Computed values

With r²SCAN+rVV10, we obtain for the Ca6Cd2As2S5(0001) surface [R-3m] a γ_surf of 0.75 J/m².
With r²SCAN+rVV10, we obtain for a (111)-oriented surface of irarsite (IrAsS) [P213] (remark: may be polar) a γ_surf of 2.26 J/m².
With r2SCAN, we obtain for the Ca6Au5Sb(013) surface [Immm] a γ_surf of 0.65 J/m².
Calculations on the Sc2WAl3(210) surface [P4332] with r2SCAN yield a γ_surf of 1.70 J/m².
Calculations on the molybdenum iron boride(211) surface [P4/mbm] with r2SCAN yield a γ_surf of 3.14 J/m².
Calculations on the Li4Ca3Si2N6(100) surface [C2/m] with r2SCAN yield a γ_surf of 1.33 J/m².
Calculations on the (001) surface of BaSc11Zr4N16 [I4/mmm] with r2SCAN yield a γ_surf of 0.58 J/m².
With r2SCAN, we obtain for the AlSi2C2N(310) surface [Cmc21] a γ_surf of 2.37 J/m².
Calculations on the (041) surface of Pd5Cu2Si [Pbam] with r2SCAN yield a γ_surf of 1.56 J/m².
With r²SCAN+rVV10, we obtain for the PbSn3Nb4O12F4(41-1) surface [P2/c] a γ_surf of 0.78 J/m².
With r2SCAN, we obtain for the (10-13) surface of Zr2Fe3Ni [P63/mmc] a γ_surf of 2.28 J/m².
With r2SCAN, we obtain for the (100) surface of rock-salt CaS [Fm-3m] a γ_surf of 0.51 J/m².
With r2SCAN, we obtain for the (NH4)4KMgZn6In2F21(201) surface [C2] a γ_surf of 0.50 J/m².
Calculations on the Ga2P2HF(010) surface [Pmn21] with r²SCAN+rVV10 yield a γ_surf of 0.15 J/m².
Calculations on the (100) surface of Sr16Bi7PdPtSc7O48 [P-1] with r2SCAN yield a γ_surf of 1.30 J/m².
Calculations on the K2HgSnS4(110) surface [I-42m] with r²SCAN+rVV10 (remark: may be polar) yield a γ_surf of 0.97 J/m².